First-principles data

compound	space group	case	method	remark	result
calcium rhodium gallium germanide (CaRh2GaGe)	I4mm	neutral Rh_{Ge} defect, 25-atom cell	r2SCAN	-	mean outward shift of the defect site's first shell of neighbours -0.008 Å; largest shift of a host atom 0.106 Å
intermetallic Ti2Al	P6_3/mmc	neutral V_{Ti} defect (11-fold site), 36-atom cell	r2SCAN	-	mean outward shift of the defect site's first shell of neighbours -0.074 Å; largest shift of a host atom 0.341 Å
LaRu2SiAs	I4mm	neutral V_{Ru} defect, 25-atom cell	r2SCAN	-	mean outward shift of the defect site's first shell of neighbours -0.113 Å; largest shift of a host atom 0.170 Å
HgZn5Se3Te3	Cm	neutral V_{Zn} defect (site 4 of 5), 36-atom cell	r2SCAN	-	mean outward shift of the defect site's first shell of neighbours -0.176 Å; largest shift of a host atom 0.226 Å
baryte (barium sulphate)	-	neutral V_{O} defect (site 2 of 3), 48-atom cell	r2SCAN	-	mean outward shift of the defect site's first shell of neighbours -0.164 Å; largest shift of a host atom 0.180 Å
protactinium diphosphide (PaP2)	P4/nmm	neutral V_{P} defect (5-fold site), 24-atom cell	r2SCAN	-	mean outward shift of the defect site's first shell of neighbours 0.090 Å; largest shift of a host atom 0.303 Å
intermetallic RuCu3Al8	Pm-3m	neutral Ru_{Al} defect, 24-atom cell	r2SCAN	-	mean outward shift of the defect site's first shell of neighbours -0.025 Å; largest shift of a host atom 0.123 Å
indium gold arsenide (InAuAs2)	C2/m	neutral V_{Au} defect, 36-atom cell	PBEsol	-	mean outward shift of the defect site's first shell of neighbours -0.152 Å; largest shift of a host atom 0.207 Å
YZr2Ga9	P4/mmm	neutral Zr vacancy, 24-atom cell	r2SCAN	-	mean outward shift of the defect site's first shell of neighbours -0.098 Å; largest shift of a host atom 0.163 Å
niobium tungsten molybdenum selenide (Nb2WMoSe8)	P1	neutral V_{Nb} defect (site 1 of 2), 24-atom cell	r2SCAN+rVV10	-	mean outward shift of the defect site's first shell of neighbours 0.059 Å; largest shift of a host atom 0.543 Å
Zr3RhGa5	P31m	neutral Zr vacancy, 27-atom cell	r2SCAN	-	mean outward shift of the defect site's first shell of neighbours -0.033 Å; largest shift of a host atom 0.110 Å
zirconium germanide (Zr2Ge)	P31m	neutral V_{Zr} defect (11-fold site), 27-atom cell	r2SCAN	-	mean outward shift of the defect site's first shell of neighbours -0.014 Å; largest shift of a host atom 0.185 Å
SnGe10Si	P3m1	neutral V_{Si} defect, 48-atom cell	r2SCAN	doubtful: a label or description may not fit the structure that was computed	mean outward shift of the defect site's first shell of neighbours -0.519 Å; largest shift of a host atom 1.807 Å
Y6Ge2Se3S	P-1	neutral V_{Y} defect (next to 3 Ge and 3 Se), 36-atom cell	r2SCAN	-	mean outward shift of the defect site's first shell of neighbours 0.005 Å; largest shift of a host atom 0.069 Å
Ge4Si9C	Cm	neutral V_{Ge} defect (next to 1 Ge and 3 Si), 28-atom cell	PBEsol	doubtful: a label or description may not fit the structure that was computed	mean outward shift of the defect site's first shell of neighbours -0.545 Å
barium scandium titanium oxide (Ba3ScTi2O9)	P-3m1	neutral Sc_{Ti} defect, 30-atom cell	PBEsol	-	mean outward shift of the defect site's first shell of neighbours 0.090 Å; largest shift of a host atom 0.097 Å